Computed values

formula; space group; method; remark; excess enthalpy over a mechanical mixture of C2/m Ba2CaB2S6 and C2/m Ba2CaB2Se6 [meV atom⁻¹]
Ba2CaB2Se5S; P1; DFT (LDA); doubtful: it includes the strain energy of another functional's geometry; 0.041